First-principles data

Formula; Space group; Case; Functional; Remark; Result
interstitial O₂ in a-InGaZnO with In:Ga:Zn = 5:1:3; -; at a site beside a void where it rests at charge 0 as a triplet O2 molecule, with O bonded to Zn at 2.47 Å, In at 2.64 Å, and O bonded to Zn at 2.40 Å; HSE06; "a learned potential made the glass; not checked against measurements, and a related check on crystals missed; one site in one model"; transition level ε(0/2−) measured down from the CBM 0.68 eV
conversion of adsorbed Ti(NH₃)I₂ to adsorbed Ti(NH₂)(HI)I on the N/Ti-terminated TiN(100) surface; -; -; harmonic transition-state theory on rev-vdW-DF2; "this method missed its lab check on barriers; only an estimate, as no saddle converged"; "base-10 logarithm of the forward reaction rate constant in s⁻¹ at 200 °C 2.2; base-10 logarithm of the forward reaction rate constant in s⁻¹ at 300 °C 4.1; base-10 logarithm of the forward reaction rate constant in s⁻¹ at 400 °C 5.4; log10(k_−1/s⁻¹), reverse step, T = 300 °C 13.1"
loss of one Cl atom from adsorbed SiHCl to the Mo(110) surface, leaving SiH* and Cl*; -; -; r2SCAN+rVV10//rev-vdW-DF2; not checked against measurements; reaction energy for separately adsorbed reactants and products -1.03 eV
α-Al2O3; R-3c; interstitial H, charge 0, spin 1/2, about S6 symmetry, nucleus: Al with 6 O at 1.85 to 1.97 Å, 3.66 Å from the atom with the most spin, mean of 6 alike; DD-PBE0 on HSE06 geometries; this charge is never the stable one; "e²qQ/h of ²⁷Al 2.21 MHz; spin-up minus spin-down electron count in the atom's Voronoi cell 0.002 electrons"
gas-phase reaction Al(N(CH3)2)Cl2 → Al(CH3NCH2)Cl2 + H; -; -; ωB97M(2)//PBE0-D3(BJ); not checked against measurements; ΔHr(T = 298 K) 387.4 kJ/mol
tetragonal (P4mm) PbTiO₃(001) sandwiched between SrO-terminated SrMoO₃(001) electrodes under short-circuit conditions; -; ferroelectric thickness 17 cation layers, TiO₂ terminal planes, cubic perovskite SrMoO₃ contacts strained to match the film, ideally abrupt interfaces, one domain; r2SCAN+rVV10; "not checked against measurements; carriers spilled into the film in r2SCAN+rVV10, so barriers and fields reflect a pinned band edge, not the interface"; thickness-direction zero-field polarization of the structure midway through the film 66.6 μC cm⁻²
Cl + La system (two neutral atoms in free space); -; lowest-lying state found, taken as positive with the positive pole at La; scalar-relativistic r2SCAN; -; "permanent dipole moment (PDM) at R = 1.2 Å 3.29 D; permanent dipole moment (PDM) at R = 1.3 Å 1.47 D; permanent dipole moment (PDM) at R = 1.4 Å -2.15 D; permanent dipole moment (PDM) at R = 1.5 Å -1.20 D; permanent dipole moment (PDM) at R = 1.6 Å -0.37 D; permanent dipole moment (PDM) at R = 1.8 Å -0.09 D"
uncovered (110) face of tungsten; -; "surface W atom (bonded to 10 W, and to N of the adsorbate; 0.1 Å above the adsorbate-free surface's top heavy atom) beside intact adsorbed SiMe3(NHSiMe3), coverage 0.88 × 10¹⁴ cm⁻²"; RPBE ΔSCF on r2SCAN+rVV10 geometries; "its lab check passed, but had no case like this; at best metastable, as a reacted form is lower"; "W 4f7/2 binding energy (referenced to the Fermi level, calibrated to one measured line) 31.33 eV; EB(W 4f7/2) − EB(substrate W 4f7/2) -0.06 eV"
Be and Ge co-doped wurtzite AlN (25% and 25% of cation sites, respectively); -; σ = 0, single SQS configuration, Al₂₄Be₁₂Ge₁₂N₄₈; LDA; the same calculation in r2SCAN+rVV10 missed its lab check; k_t² 3.3 %
an isolated pair of neutral Ar and Pd atoms; -; lowest electronic state found, positive if the Pd end is positive; scalar-relativistic r2SCAN; -; "permanent dipole moment (PDM) at R = 0.6 Å -0.69 D; permanent dipole moment (PDM) at R = 0.7 Å -2.33 D; permanent dipole moment (PDM) at R = 0.8 Å -0.98 D; permanent dipole moment (PDM) at R = 0.9 Å 0.40 D; permanent dipole moment (PDM) at R = 1 Å 1.27 D; permanent dipole moment (PDM) at R = 1.1 Å 1.77 D"
metallic silver; Fm3̄m; As substituting for Ag at an intrinsic stacking fault (ISF) on (111); RPBE on rescaled r2SCAN geometries (VASP); not checked against measurements; E_seg at the site nearest the fault plane, negative for binding -0.024 eV
one Mn atom on free-standing monolayer 1T-HfS2 with one S vacancy in the upper face; -; where it lands from above; r2SCAN+rVV10; the spin state depends on the k-mesh; "Hirshfeld magnetic moment of Mn 4.33 μ_B; total spin moment of the cell 3 μ_B"
amorphous-phase Ga₂O₃; -; "H atom (neighbours Ga at 1.62 Å (which has 4 O), Ga at 2.13 Å (3 O); nearest O at 2.60 and 2.74 Å) at an O vacancy holding one H (charge 0; as H on metal; the missing O was bonded to 3 Ga; nearest metals Ga at 1.8 Å, Ga at 2.0 Å, Ga at 2.2 Å, Ga at 3.2 Å and Ga at 3.3 Å)"; HSE06 on r2SCAN geometries; "not checked against measurements; a learned potential made the glass; this form is never the stable one in HSE06"; "isotropic ¹H HFCC 33 MHz; ¹H hyperfine interaction along the principal axis of weakest coupling 22.9 MHz; principal value of A(¹H) with the second-largest magnitude 24.8 MHz; ¹H A-tensor principal value (largest by absolute value) 51.1 MHz"
hydroxyl-covered monoclinic HfO₂(1̄11) with OH densities of 2.3 nm⁻² (terminal) and 2.3 nm⁻² (bridging); -; "O atom (in C2H7HfO3; bonded to C and Hf, and to Hf of the surface; one of 2 alike) of the adsorbed product of the step O-Hf(OMe)3* + H2O → O-Hf(OH)(OMe)2* + MeOH (earlier: Hf(OMe)4 monomer binds at O-H and loses OMe as MeOH), coverage 0.76 × 10¹⁴ cm⁻²"; HSE06 ΔSCF on r2SCAN+rVV10 geometries; "its lab check passed, but had no case like this; the product may have lower forms"; "O 1s XPS binding energy referred to the vacuum level of the surface before adsorption and calibrated to a single measured peak 536.94 eV; EB(O 1s) − EB(substrate O 1s) 1.74 eV"
vitreous Na₂Si₂O₅; -; reaction Na-O + H2O → Na-OH + H-O of one molecule with one Na-O bond, one site picked for a low TS, d(Na–O) = 2.48 Å, CN(attacked Na) = 4 O, CN(leaving O) = 1 Si + 3 Na, angles to the bond at O = 96°, 120°, 121°; PBE0-D3(BJ) on r2SCAN+rVV10 geometries; "barely checked against measurements; a learned potential made the glass; other bonds change too; probably about 0.2 eV too low, to judge by coupled cluster on molecules; the search is unsure in glasses with a metal; leaves out any barrier to the bond's final parting"; energy barrier relative to the most stable pre-reaction complex at the bond 0.55 eV
tetragonal (P42/nmc) HfO2 with Ba on 9.38% of the cation sites and compensating vacancies on 4.69% of the O sites; -; stress-free, one quasi-random Hf29Ba3O61 cell; r2SCAN; "the same calculation in r2SCAN+rVV10 missed its lab check; a more distorted form of the stress-free polar phase is lower; the tetragonal cell is distorted, and is tetragonal only on average"; ΔE vs. Pca2_1 -67.7 meV per formula unit
cyclo[CH₂CH₂CH₂CH₂CH₂CH₂CH₂CH₂]* → cyclo[CH₂CH₂CH₂CH₂CH₂CH₂CH₂CH]* + H* on Ir(111); -; -; harmonic transition-state theory on rev-vdW-DF2; this method missed its lab check on barriers; "base-10 logarithm of the forward reaction rate constant in s⁻¹ at 200 °C 7.2; base-10 logarithm of the forward reaction rate constant in s⁻¹ at 300 °C 8.2; base-10 logarithm of the forward reaction rate constant in s⁻¹ at 400 °C 8.9; log₁₀(k_−1/s⁻¹), reverse step, per site with θ = 1 for each reacting adsorbate, T = 300 °C 7.4; base-10 logarithm of the reactive sticking coefficient at 300 °C -1.3"
gaseous Si(nPr)(OMe)2; -; name: dimethoxo(propyl)silicon; binary-encounter-Bethe (BEB) theory on Hartree-Fock orbitals with an ωB97M-V threshold; not checked against measurements; "k_ion (Maxwellian electrons, kBT = 2 eV) 6.4e-16 m³/s; k_ion (Maxwellian electrons, kBT = 3 eV) 3.9e-15 m³/s; k_ion (Maxwellian electrons, kBT = 5 eV) 2.3e-14 m³/s; k_ion (Maxwellian electrons, kBT = 10 eV) 1.2e-13 m³/s"
gaseous Mo(NH2O)(OH)I2; -; -; PBE0-D3(BJ)//ωB97X-D3(BJ); the singlet is spin-contaminated, so the true gap may be twice this; singlet–triplet energy difference (singlet minus triplet) 34.6 kJ/mol
Cu_4 supported on the 0.25 ML (2×2) phase of hcp-bound O on Ru(0001); -; no reaction with the surface; r2SCAN+rVV10; "this method missed its lab check; rests on an intact structure that is metastable against reacting with the surface; the slab's magnetism may be an artefact"; energy of the heaped or upright form less the flat-lying form 0.72 eV
(101) face of low cristobalite (SiO₂) bearing 4.9 Cl atoms per nm²; -; etch step (*O)3SiCl + HF(g) + HF(g) → (*O)3SiF + HCl(g) + HF(g) (HF replacing Cl, with a second HF as the proton's relay), 1.63 nm² surface cell; HSE06-D3(BJ)//r2SCAN+rVV10; -; vacuum-aligned lowest unoccupied level of the product slab, free of gaseous products -1.57 eV
WF₆ + AlH₃ → WHF₅ + AlH₂F (gas-phase ligand exchange); -; -; transition-state theory with Eckart tunneling on PBE0-D3(BJ)//ωB97X-D3(BJ); "not checked against measurements; overstated, as the saddle lies below the reactants; the pair may be trapped as a complex"; "log10 k at 100 °C (high-pressure limit, k in cm³ molecule⁻¹ s⁻¹) -13.0; log10 k at 200 °C (high-pressure limit, k in cm³ molecule⁻¹ s⁻¹) -12.9; log10 k at 300 °C (high-pressure limit, k in cm³ molecule⁻¹ s⁻¹) -12.7; log10 k at 400 °C (high-pressure limit, k in cm³ molecule⁻¹ s⁻¹) -12.6"
monoclinic P21/c ZrO₂ doped with 12.5% C on the cation sites; -; σ = 0, single SQS configuration, Zr₂₈C₄O₆₄; LDA; -; "tr(ε^S)/3 (static, relative) 16.5; smallest eigenvalue of the static εr tensor at zero strain change 15.6; ε2^S (static, ε1^S ≤ ε2^S ≤ ε3^S, principal values) 16.3; largest principal static dielectric constant at fixed strain 17.6"
amorphous phase of In-Ga-Zn-O with 10:1:1 cation stoichiometry; -; "O atom (neighbours Ga at 1.91 Å (which has 3 O), Zn at 2.00 Å (5 O), In at 2.17 Å (5 O), In at 2.33 Å (5 O); 3.26 Å from the defect) at an O vacancy (charge +1; the missing O was bonded to 2 In and 1 Ga; nearest metals Ga at 2.0 Å, In at 2.3 Å, In at 2.7 Å, Zn at 3.6 Å and Ga at 3.8 Å)"; LAK on r2SCAN geometries; "a learned potential made the glass; this form is never the stable one in HSE06"; "Ns↑ − Ns↓ in the atom's PAW sphere 0.005 electrons; np↑ − np↓ within the atomic PAW sphere 0.031 electrons"